compound, symmetry, system, method, electron effective mass m* [mₑ]
tetragonal AlScLa2O6, "P4/mmm, #123", at 2 GPa, r²SCAN, 0.60